First-principles data

ScPb2BiO6 (Fm-3m) by GGA-PBEsol → minimum optical phonon frequency ω$_{min}$ at the Γ point (imaginary modes negative) -183.8 cm^-1
CuAu-I ordered As$_{2}$GaIn, +1% biaxial strain in the (001) plane by GGA-PBEsol → minimum optical phonon frequency ω$_{min}$ at the Γ point (imaginary modes negative) 57.43 cm^-1
AuLi$_{4}$ (#166) by GGA-PBE → minimum optical phonon frequency ω$_{min}$ at the Γ point (imaginary modes negative) 53.26 cm^-1
Sc4InN5 (R-3m) by GGA-PBEsol → minimum optical phonon frequency ω$_{min}$ at the Γ point (imaginary modes negative) 99.99 cm^-1, ε$_{∞}$ (isotropic average) 10.47, orientationally averaged refractive index in the long-wavelength limit 3.235